Calculated properties

## the reaction Si2H6* → SiH3SiH2* + H* on Si-terminated IrSi(011) (axes b < a < c) precovered with 5.1 F per nm², 1.57 nm² cell
RPBE//rev-vdW-DF2 results
remark: a bond is so stretched that an adsorbate may be little more than its pieces
reverse reaction barrier with respect to separately adsorbed products: 1.72 eV

## cubic BAs (F-43m), migration of the palladium interstitial, path: the lowest for long-range travel, charge 0
HSE06 hybrid DFT results
remark: not checked against measurements
lowest principal component of the activation elastic dipole tensor, transition state minus the orientation average of the ground state (positive if the crystal expands): -2.6 eV
intermediate principal value of the saddle-point elastic dipole tensor relative to the orientation-averaged ground state (positive = expansive): -0.6 eV
highest principal value of the activation elastic dipole tensor (saddle point minus orientation-averaged ground state, positive for expansion): 1.4 eV

## gas-phase dissociative ionization e⁻ + AsMe2(OtBu) → AsMe2 + OtBu⁺ (rearranged) + 2 e⁻
r²SCAN-D4//ωB97X-D3(BJ) results
remark: not checked against measurements
thermodynamic energy threshold E_thr at 0 K: 8.84 eV

## uncovered (110) face of molybdenum, surface Mo atom (bonded to 10 Mo, and to 2 C and Co of the adsorbate; 0.1 Å below the adsorbate-free surface's top heavy atom; one of 2 alike) beside the adsorbed product of the step CCTBA → CO* + C11H10Co2O5* (CCTBA dissociates at its Co-C bond), coverage 0.89 × 10¹⁴ cm⁻²
r²SCAN on r²SCAN+rVV10 geometries results
remark: the product may have lower forms
initial-state Bader charge of Mo (no core hole): 0.35 e
q_Bader(Mo) with the core hole (hole charge included): -0.13 e
peak-to-peak variation of the initial-state molybdenum 3d5/2 shift among like atoms: 0.31 eV